{"formula": "Pnma PtSi(100) on I4/m Zr5Te4(110)", "xc": "r2SCAN+rVV10", "work of separation [J/m²]": 1.48, "shortest distance across [Å]": 2.58, "contact potential [eV]": 1.52}